According to r²SCAN, NaBeAs in P63/mmc has a formation energy of -0.53 eV/atom.
According to r2SCAN+U, Sr2MnNbO6 in C2/m has a formation energy of -3.02 eV/atom.
According to r²SCAN, cubic YbH2 has a formation energy of -0.71 eV/atom. Experiment gives YbH2 (Pnma) a formation enthalpy of -42.1 kcal/mol (298 K).
According to r²SCAN, Ba2CaReO6 in P-1 has a formation energy of -2.78 eV/atom.
According to r²SCAN, Hf2CP in P63/mmc has a formation energy of -1.24 eV/atom.
According to r²SCAN, Sc3As2 in Pnma has a formation energy of -1.32 eV/atom.
According to r2SCAN+rVV10, Ge2SiS4 in P21/c has a formation energy of -0.44 eV/atom.
At the r2SCAN+rVV10 level, CaCl2·6H2O in P321 shows a formation energy of -1.34 eV/atom. In experiments on it, the formation enthalpy is -623.15 kcal/mol for CaCl2(H2O)6 (single crystal, 298 K).
According to r2SCAN+U, FeCrTeO6 in P42nm has a formation energy of -1.71 eV/atom.
According to r²SCAN, Cu2HgGeSeS3 in Cm has a formation energy of -0.35 eV/atom.
According to r²SCAN, EuIr2P2 in P3221 has a formation energy of -1.09 eV/atom.
At the r²SCAN level, ScInS2 in R-3m shows a formation energy of -1.50 eV/atom.
According to r2SCAN+rVV10, PtSe4 in P21/c has a formation energy of -0.20 eV/atom.
According to r2SCAN+U, BaMn3(P2O7)2 in P21/c has a formation energy of -2.63 eV/atom.
According to r2SCAN+rVV10, beta-SeO2 has a formation energy of -0.75 eV/atom. Experiment gives SeO2 (P42/mbc) a formation enthalpy of -230 kJ/mol (298 K).
According to r²SCAN, Cu2Ga2TeS3 in C2 has a formation energy of -0.58 eV/atom.